one Re adatom on free-standing monolayer 1T-PtSe₂ with one Pt vacancy by r2SCAN+rVV10 (remark: this method missed its lab check; the top is a crossing of two electronic states) → ΔETS for atom permeation, referenced to the gas-phase atom -3.14 eV, energy at the through-sheet saddle point with respect to bulk rhenium 4.82 eV
Pb adatom on a free-standing 1T-HfSe₂ monolayer containing a single top-layer Se vacancy by RPBE on r2SCAN+rVV10 geometries (remark: the same calculation in r2SCAN+rVV10 missed its lab check; may not be converged) → ΔETS for atom permeation, referenced to the gas-phase atom 1.50 eV, energy of the penetration transition state referenced to the adatom on the pristine sheet 3.04 eV
one F atom on free-standing monolayer h-BN with a four-atom hole (one B and its three neighbours) by r2SCAN+rVV10 (remark: not checked against measurements; roughly relaxed, and needn't be a minimum or a saddle) → energy relative to the isolated atom, pinned at the widest channel's narrowest point -1.31 eV
one Si atom on free-standing graphene with a trivacancy by rev-vdW-DF2 on r2SCAN+rVV10 geometries (remark: r2SCAN+rVV10 missed the one such barrier measured; bonds of the sheet break open; the top is no saddle, but the path's highest minimum; partly strain, at r2SCAN+rVV10's lattice constant) → energy at the permeation saddle point (free-atom limit taken as zero) -7.69 eV, penetration TS energy referenced to an adatom on the defect-free sheet -7.01 eV
one Se atom on a suspended h-BN monolayer with a V_B whose 3 rim atoms are O-substituted by rev-vdW-DF2 on r2SCAN+rVV10 geometries (remark: r2SCAN+rVV10 missed the one such barrier measured; bonds of the sheet break open; partly strain, at r2SCAN+rVV10's lattice constant) → energy at the permeation saddle point (free-atom limit taken as zero) 2.62 eV, penetration TS energy referenced to an adatom on the defect-free sheet 3.28 eV
Mn adatom on a free-standing 1H-MoSe₂ monolayer with two neighbouring V_Se2 column vacancies, top and bottom Se missing in each by rev-vdW-DF2 on r2SCAN+rVV10 geometries (remark: the same calculation in r2SCAN+rVV10 missed its lab check; the path didn't fully converge) → ΔETS for atom permeation, referenced to the gas-phase atom -2.96 eV, energy of the penetration transition state referenced to the adatom on the pristine sheet -2.35 eV
one V atom on free-standing monolayer 1T-PtSe2 with one Pt vacancy by r2SCAN+rVV10 (remark: this method missed its lab check; the top is a crossing of two electronic states) → ΔETS for atom permeation, referenced to the gas-phase atom -2.99 eV, energy at the through-sheet saddle point with respect to bulk vanadium 1.92 eV, energy of the penetration transition state referenced to the adatom on the pristine sheet -0.05 eV
one F atom interacting with a free-standing 1H-WSe₂ monolayer containing one V_Se on its top face by rev-vdW-DF2 on r2SCAN+rVV10 geometries (remark: r2SCAN+rVV10 missed the one such barrier measured; bonds of the sheet break open; partly strain, at r2SCAN+rVV10's lattice constant) → energy at the permeation saddle point (free-atom limit taken as zero) 0.48 eV, energy relative to ½ F₂ at the transition state for passing through 1.65 eV, penetration TS energy referenced to an adatom on the defect-free sheet 2.42 eV
one S atom on isolated single-layer h-BN with a tetravacancy (N + 3 nearest neighbours) whose 6 rim atoms are O-substituted by r2SCAN+rVV10 (remark: r2SCAN+rVV10 missed the one such barrier measured; a lower path may be missing) → energy at the permeation saddle point (free-atom limit taken as zero) 0.65 eV, penetration TS energy referenced to an adatom on the defect-free sheet 1.39 eV
one Cl atom on free-standing monolayer h-BN with a four-atom hole (one N and its three neighbours) whose 6 rim atoms each carry one H by r2SCAN+rVV10 (remark: not checked against measurements; roughly relaxed, and needn't be a minimum or a saddle) → energy relative to the isolated atom, pinned at the widest channel's narrowest point 0.46 eV
individual Fe atom on a free-standing 1H-MoSe₂ membrane with a hole of one Mo atom and the six Se atoms bonded to it by r2SCAN+rVV10 (remark: this method missed its lab check; the empty opening is metastable) → ΔETS for atom permeation, referenced to the gas-phase atom -4.96 eV, energy at the through-sheet saddle point with respect to bulk iron -0.08 eV, energy of the penetration transition state referenced to the adatom on the pristine sheet -3.29 eV
lone scandium atom on a free-standing one-layer 1T-HfSe₂ membrane with two Se vacancies, one in each face and as near each other as possible by RPBE on r2SCAN+rVV10 geometries (remark: the same calculation in r2SCAN+rVV10 missed its lab check; may not be converged; the empty opening is metastable) → ΔETS for atom permeation, referenced to the gas-phase atom -2.26 eV, energy of the penetration transition state referenced to the adatom on the pristine sheet 1.33 eV